Simulation summary

When the argon interstitial in B-tantala (space group C2/c, monoclinic) is calculated with DFT (r2SCAN) (remark: the guest may have taken a host atom's site), the distance from the Ar atom to its nearest neighbour, O (charge +3) is 2.52 Å.
We ran HSE06 + Boltzmann transport with a constant mean free path on cubic CdLi₂Pb (space group F4̄3m, cubic) (r2SCAN structure) (remark: the same calculation in r2SCAN missed its lab check; the lattice has imaginary phonons at 295 K in one or more functionals) and found that its apparent carrier density from the size of the mean Hall coefficient at 295 K is 0.513 ×10²² cm⁻³ and its Hall mobility at 295 K per nm of mean free path is 2.36 cm²/(V s).
We ran DFT (LDA) on a 4-layer stack of H-MoTe2 in AbA BcB AbA BaB stacking (sites lettered from the bottom, anions in capitals) (remark: not checked against measurements; the LDA lacks long-range dispersion) and found that its interlayer binding energy (per interface) is 14.28 meV/Å².
When gaseous AlMe2(CH2tBu)⁺ (doublet, cation of: dimethyl(neopentyl)aluminium) is calculated with ωB97X-D3(BJ), the Hirshfeld charge on the Al atom is 0.63 e, the Hirshfeld charge on each methyl ligand is -0.08 e, the Hirshfeld charge on the neopentyl ligand is 0.52 e, the Hirshfeld spin population on the Al atom is 0.13, the Hirshfeld spin population on each methyl ligand is 0.04 and the Hirshfeld spin population on the neopentyl ligand is 0.77.
When the reaction SiCl3F* → SiCl3* + F* on Si-terminated PtSi(011) (axes b < a < c) is calculated with optB88-vdW//rev-vdW-DF2 (remark: the same calculation in rev-vdW-DF2 missed its lab check), the activation barrier from the adsorbed reactant is 0.99 eV and the energy of the transition state relative to the gas-phase reactant is 0.49 eV.
When interstitial H in amorphous In-Zn oxide (In:Zn = 2:1) is calculated with DD-PBE0 (remark: a learned potential made the glass; not checked against measurements; some of its traps are shallow in r2SCAN, and may ionise in a larger cell), the standard deviation over sites of the transition level (+1/-1) is 0.26 eV, the standard deviation over sites of the transition level (+1/-1, after any downhill hop at each charge) is 0.25 eV and the standard deviation over sites of the transition level (+1/-1, counting only the hydride at -1) is 0.23 eV.
We ran LC-ωPBE-D3(BJ)/SMD//B3LYP-D4 with no outer waters and a literature proton hydration energy on the reaction [Cu(H₂O)₆]³⁺ ⇌ [Cu(OH)(H₂O)₅]²⁺ + H⁺ in aqueous solution (remark: the same calculation in ωB97M-V/SMD missed its lab check; the method's mean absolute error on like measurements is 4.1 log units; a ligand is largely a radical, so the oxidation state is only formal) and found that its pKa at 25 °C is -14.0.
When Br on O's site in alpha-Al2O3 (space group R-3c) (net spin 0 μB at charge +1 and 1 μB at charge 0) is calculated with DFT (r2SCAN) (remark: one charge is never the lowest (negative U); one vibration describes it poorly; one charge would lose its carrier to a band; from an extrapolated curve; such values missed their lab check), the Huang Rhys factor (charge 0, from the geometry of charge +1) is 64.
We ran r²SCAN+rVV10 on the band of the scissor of NH2 bonded to Si (6 modes per cell) at the reacting site after the step N-H* + MoF6 → N-MoF5* + HF on β-Si3N4(0001) with 6.0 NH2 and 6.0 NH per nm² (1.5 nm² cell) (remark: such values missed their lab check in r2SCAN+rVV10; the product may have lower forms) and found that its harmonic wavenumber of the band's lowest mode is 1534 cm-1, its harmonic wavenumber of the band's highest mode is 1558 cm-1, its harmonic wavenumber (as seen by a field normal to the surface) is 1555 cm-1 and its harmonic wavenumber (as seen by a field parallel to the surface) is 1540 cm-1.
When TiN (space group Fm-3m) (under a constant hydrostatic tension of 2 GPa) is calculated with DFT (r2SCAN), the lattice constant a is 4.241 Å. Experiment gives TiN (fcc metal lattice, Fm-3m) at ambient pressure a = 4.239 Å (298 K).
We ran B2GP-PLYP-D3(BJ)//ωB97X-D3(BJ) on the gas-phase dissociation Zr(allyl)Cl3 → Zr(allyl)Cl2 + Cl (remark: not checked against measurements) and found that its bond dissociation energy at 0 K is 4.48 eV.
We ran PBEsol on r²SCAN+rVV10 geometries on a free-standing (112) film of 8 cation layers cut from tetragonal (P42/nmc) HfO2 (indexed on a 3.6 × 3.6 × 5.2 Å cell, at +1.5% biaxial strain, bare) (remark: not checked against measurements) and found that its energy of the equally strained crystal that it was cut from relative to the bulk monoclinic (P21/c) phase without strain is 147.5 meV per cation.
When a Ga atom (bonded to 4 O; 3.50 Å from the defect) at interstitial H (charge -1; as H on metal; nearest metals Ga at 1.8 Å, In at 1.9 Å, In at 2.7 Å, Ga at 2.9 Å and Ga at 3.4 Å) in amorphous indium gallium oxide with an atomic In:Ga ratio of 1:2 is calculated with LAK on r²SCAN geometries (remark: such values missed their lab check; a learned potential made the glass; usually not the lowest form at this charge; the sign means little, as η is near 1), the quadrupole coupling C_Q of ⁷¹Ga is 20.5 MHz.
When vacancy-compensated Ca-doped Pca2₁ HfO₂, Ca on 3.12% of cation sites and vacancies on 1.56% of O sites ((001) film at +3% biaxial strain, one quasi-random Hf31CaO63 cell) is calculated with r²SCAN+rVV10 (remark: not checked against measurements), the mean static permittivity (at fixed strain) is 25.2, the static permittivity normal to the film (at fixed strain) is 26.4, the mean optical permittivity is 4.64, the static permittivity along the long axis a (at fixed strain) is 20.4, the static permittivity along b (at fixed strain) is 28.8 and the static permittivity along the polar axis c (at fixed strain) is 26.4.
When a single NH₃ molecule on freestanding monolayer h-BN with a pore formed by removing one N atom and its three neighbors and replacing the 6 edge atoms with O is calculated with RPBE-D3(0) on r²SCAN+rVV10 geometries (remark: r2SCAN+rVV10 missed its lab check on the few such cases measured), the adsorption energy (in its physisorption well, negative if bound) is -0.280 eV.
When the gas-phase dissociation CHFClBr⁺ → CFClBr⁺ + H is calculated with ωB97M-V//ωB97X-D3(BJ) (remark: not checked against measurements), the dissociation energy at 0 K is 1.44 eV.
We ran rev-vdW-DF2 on the surface dissociation step AlCl₄* + * → AlCl₃* + Cl* on Al/Ir-terminated IrAl(110) (remark: this method missed its lab check; an earlier saddle may be higher) and found that its activation barrier from the adsorbed reactant is 0.22 eV.
We ran r²SCAN molecular dynamics on one impact of a neutral 25 eV Ar atom on clean Si₀.₅Ge₀.₅(100)-p(2×2) surface with buckled dimers (incident along the normal, on a line that passes 0.68 Å from Ge 4.4 Å below the top and 1.25 Å from Si 5.8 Å below the top, slab at 0 K) (remark: the slab is thin for this impact; one trajectory, not a mean) and found that its kinetic energy of the atoms that stay (at the run's end, after 497 fs) is 3.39 eV, its gain in potential energy (at the run's end, after 497 fs) is 9.57 eV and its energy carried off by the damping that stands for the surrounding solid (at the run's end, after 497 fs) is 9.90 eV.
When the vapor-phase ligand metathesis of SiH(CH₃)₃ with SiH₂Cl₂ giving SiHCl(CH₃)₂ and SiH₂ClCH₃ is calculated with ωB97M-V//ωB97X-D3(BJ), the Eckart tunneling factor at the highest transition state (100 °C) is 1, the Eckart tunneling factor at the highest transition state (200 °C) is 1, the Eckart tunneling factor at the highest transition state (300 °C) is 1 and the Eckart tunneling factor at the highest transition state (400 °C) is 1.
We ran r²SCAN+rVV10 on Ruddlesden-Popper Sr3Ti2O7 with 1 Ba for Sr in 2 formula units (stress-free, space group Cmmm, the ideal Ruddlesden-Popper cell's axes a ≤ b) (remark: this method missed its lab check) and found that its soft-mode frequency along a is 96 cm-1, its soft-mode frequency along b is 96 cm-1, its soft-mode frequency along c is 204 cm-1, its soft-mode share of the ionic permittivity along a is 0.20, its soft-mode share of the ionic permittivity along b is 0.20 and its soft-mode share of the ionic permittivity along c is 0.25.
We ran r²SCAN+rVV10 on Ce in place of Al at the 180° domain wall on (11-20) in wurtzite AlN (the armchair inversion boundary, charge +1, one defect per 107 Å² of wall, wall moving held flat) (remark: not checked against measurements) and found that its barrier for the same area of wall without the defect is 2.042 eV.
When aqueous [In(H2NSO3)(H2O)5]²⁺ (octahedral, singlet, ligand bound by 1 amide N; ligand, in any protonation state: sulfamate) is calculated with B3LYP-D4/C-PCM with no outer waters, the O-H bond length of the most positive H is 0.974 Å, the zero-point energy is 438.8 kJ/mol and the coordination number of In is 6.
When thermal ALD of molybdenum on Mo(110) with MoOCl₄ as the precursor and 1,3-cyclohexadiene as the co-reactant (doses: 10 Pa for 2 s then 100 Pa for 10 s, with 5 s purges, chd: 1,3-cyclohexadiene) is calculated with a mean-field microkinetic model on rev-vdW-DF2 (worse than guessing on published processes) (remark: this model missed its lab check; saturation is unsure, as dense layers rebuild the surface; no growth of Mo, with solid MoCl2 favoured; that may be false, as this functional puts deposition too far uphill; not yet steady), the net Mo growth per cycle (100 °C) is 0.00 atoms/nm².
We ran DFT (r2SCAN) on an H-occupied O vacancy in amorphous In-Ga oxide with In:Ga = 3:1 (charge +1, with H bonded to In at 1.97 Å, In at 2.12 Å, In at 2.38 Å, and 2.60 Å from the nearest O) (remark: a learned potential made the glass; this method's wavenumbers just missed their lab check) and found that its highest harmonic wavenumber of H is 1119 cm-1 and its Bader charge of H is -0.51 e.